DFT results

Al₂SbAs (P4̄m2, #115), K in an interstitial position (Kᵢ), ordered alloy; r2SCAN+rVV10; Bader charge of the K atom in charge state +1 0.59 e
HfZrO4 (P21), K on Zr's site, an ordered alloy; DFT-r2SCAN; Bader charge of the K atom in charge state +1 0.82 e; Bader charge of the K atom in charge state -3 0.79 e